First-principles data

Formula, System, Theory, Remark, "log₁₀ of the reaction probability per gas-surface collision at 300 °C, without blocking by the layer"
elementary step HCOOH* → HCO* + OH* over Rh(111) in the presence of 3.0 preadsorbed PF3 species per nm², 1.01 nm² surface supercell, harmonic transition-state theory on r2SCAN+rVV10//rev-vdW-DF2, "the same calculation in rev-vdW-DF2 missed its lab check on clean surfaces' barriers; the barrier may be too high, as the path starts above the reactants' lowest state; any barrier to entering the layer is left out; the slab's lower magnetic state isn't used", -0.3